an interstitial O2 molecule in amorphous InGaZnO4 (cooled at 270 K/ps) / DD-PBE0 (remark: a learned potential made the glass; not checked against measurements; it may sooner change its charge at most sites; a lower hop is often missed; one hop doesn't show how mobile it is) / standard deviation over sites beside voids of the lowest single-hop barrier (charge 0, O2 moves to another place) 1.54 eV